Calculated properties

Calculations on orthorhombic GaBa3S4Br (011) (Pnma, No. 62) (terminated by Br over Ba) with r²SCAN+rVV10 yield a shift of the outer Br atoms toward the vacuum, relative to the slab midplane of 0.10 angstrom.
Calculations on tetragonal CaSiP2 (101) (I-42d, No. 122) (terminated by a half layer of P over Ca) with DFT-r2SCAN yield a shift of the outer P atoms toward the vacuum, relative to the slab midplane of 0.18 angstrom.
With DFT-r2SCAN, we obtain for the (001) surface of Ruddlesden-Popper Ba2SnO4 (I4/mmm) (ending in O over Ba) a shift of the outer O atoms toward the vacuum, relative to the slab midplane of -0.02 angstrom.
With r²SCAN+rVV10, we obtain for rock-salt SrSe (210) (Fm-3m, No. 225) (terminated by SrSe over SrSe) a shift of the outer Sr atoms toward the vacuum, relative to the slab midplane of -0.13 angstrom and a shift of the outer Se atoms toward the vacuum, relative to the slab midplane of 0.02 angstrom.
Calculations on orthorhombic CuBaO2 (001) (Cmcm, No. 63) (terminated by CuBaO2 over CuBaO2, pattern: 2 of 2 that end so) with DFT-r2SCAN yield a shift of the outer Cu atoms toward the vacuum, relative to the slab midplane of -0.12 angstrom, a shift of the outer O atoms toward the vacuum, relative to the slab midplane of -0.09 angstrom and a shift of the outer Ba atoms toward the vacuum, relative to the slab midplane of 0.00 angstrom.
With DFT-r2SCAN, we obtain for the (001) surface of Sr5In3 (I4/mcm) (ending in half a plane of In over 2 Sr) a shift of the outer In atoms toward the vacuum, relative to the slab midplane of -0.93 angstrom.
With DFT-r2SCAN, we obtain for tetragonal ordered Mg0.25Zn0.75Se (102) (I-42m, No. 121) (terminated by MgZn3Se4 over MgZn3Se4) a shift of the outer Se atoms toward the vacuum, relative to the slab midplane of 0.15 angstrom, a shift of the outer Zn atoms toward the vacuum, relative to the slab midplane of -0.50 angstrom and a shift of the outer Mg atoms toward the vacuum, relative to the slab midplane of -0.42 angstrom.
Calculations on orthorhombic As2Se3 (201) (Pnma, No. 62) (terminated by Se over As3Se3) with r²SCAN+rVV10 yield a shift of the outer Se atoms toward the vacuum, relative to the slab midplane of -0.15 angstrom.
With DFT-r2SCAN, we obtain for orthorhombic InCuRhCa2 (110) (Imm2, No. 44) (terminated by a half layer of In over Ca) a shift of the outer In atoms toward the vacuum, relative to the slab midplane of -0.12 angstrom.
Calculations on cubic antiperovskite Mg3SbN (210) (terminated by a half layer of MgSb over Mg2N) with DFT-r2SCAN yield a shift of the outer Mg atoms toward the vacuum, relative to the slab midplane of -0.34 angstrom and a shift of the outer Sb atoms toward the vacuum, relative to the slab midplane of 0.08 angstrom.
With DFT-r2SCAN, we obtain for trigonal Be2CaAs2 (0001) (P-3m1, No. 164) (terminated by Be over As) a shift of the outer Be atoms toward the vacuum, relative to the slab midplane of -0.29 angstrom.
Calculations on rhombohedral ScGd3O6 (11-20) (R-3, No. 148) (terminated by a half layer of Gd over O) with DFT-r2SCAN yield a shift of the outer Gd atoms toward the vacuum, relative to the slab midplane of -0.24 angstrom.
With DFT-r2SCAN, we obtain for the (111) surface of Be2C (Fm-3m) (ending in Be over C) a shift of the outer Be atoms toward the vacuum, relative to the slab midplane of -0.12 angstrom.
Calculations on cubic FeNbSb (100) (F-43m, No. 216) (terminated by a half layer of Fe over NbSb) with DFT-r2SCAN yield a shift of the outer Fe atoms toward the vacuum, relative to the slab midplane of -0.36 angstrom.
With DFT-r2SCAN, we obtain for monoclinic In4Sr (001) (C2/m, No. 12) (terminated by In over In and Sr) a shift of the outer In atoms toward the vacuum, relative to the slab midplane of 0.05 angstrom.
Calculations on the (100) surface of Nb2Si (Pnma) (ending in half a plane of Si over Nb) with DFT-r2SCAN yield a shift of the outer Si atoms toward the vacuum, relative to the slab midplane of -0.12 angstrom.
With DFT-r2SCAN, we obtain for chalcopyrite Ga0.5Al0.5P (101) (terminated by a half layer of P over Ga, P and Al) a shift of the outer P atoms toward the vacuum, relative to the slab midplane of -0.30 angstrom.
Calculations on the (010) surface of Na2Cu(SO4)2·2H2O (P21/c) (ending in H over O) with DFT-r2SCAN yield a shift of the outer H atoms toward the vacuum, relative to the slab midplane of -0.02 angstrom.
With DFT-r2SCAN, we obtain for monoclinic BaVO6As (010) (P2_1/c, No. 14) (terminated by O over Ba) a shift of the outer O atoms toward the vacuum, relative to the slab midplane of -0.23 angstrom.
Calculations on triclinic Ag2CaF6 (011) (P-1, No. 2) (terminated by F over 2 F) with r²SCAN+rVV10 yield a shift of the outer F atoms toward the vacuum, relative to the slab midplane of -0.07 angstrom.
With DFT-r2SCAN, we obtain for rhombohedral GaZr2P3O12 (01-12) (R-3c, No. 167) (terminated by a half layer of GaO2 over PO2) a shift of the outer O atoms toward the vacuum, relative to the slab midplane of -0.02 angstrom and a shift of the outer Ga atoms toward the vacuum, relative to the slab midplane of 0.55 angstrom.
Calculations on monoclinic LiN3 (11-1) (C2/m, No. 12) (terminated by N over LiN) with DFT-r2SCAN yield a shift of the outer N atoms toward the vacuum, relative to the slab midplane of -0.12 angstrom.
Calculations on monoclinic Pt3Ge (11-1) (C2/m, No. 12) (terminated by Pt over PtGe) with DFT-r2SCAN yield a shift of the outer Pt atoms toward the vacuum, relative to the slab midplane of -0.17 angstrom.
With r²SCAN+rVV10, we obtain for hexagonal BiAgBa (10-12) (P6_3/mmc, No. 194) (terminated by AgBi over 2 Ba) a shift of the outer Ag atoms toward the vacuum, relative to the slab midplane of -0.40 angstrom and a shift of the outer Bi atoms toward the vacuum, relative to the slab midplane of -0.01 angstrom.